{"compound": "rhombohedral ordered Hf0.25Zr0.75C", "space_group": "R-3m, rhombohedral", "method": "PBEsol", "density of states within about 0.4 eV of the Fermi level [states/eV per atom]": 0.159}
{"compound": "monoclinic Bi3SbO6", "space_group": "Pc, monoclinic", "method": "r2SCAN", "remark": "doubtful: it includes the strain energy of another functional's geometry", "energy of mixing from Bi2O3 and Sb2O3 in the P21/c structure [meV/atom]": 4.326}
{"compound": "triclinic CdHg5Te6", "space_group": "P1, triclinic", "system": "substitutional gold on the mercury site (Au_Hg) (site 3 of 5), site fraction 1/10", "method": "PBEsol", "substitution energy [eV]": 0.6}
{"compound": "cubic MgRuRhSi(110) slab", "space_group": "F-43m, cubic", "system": "10.5 Å thin film", "method": "HSE06", "remark": "doubtful: it includes the strain energy of another functional's geometry", "surface energy [J/m²]": 2.0}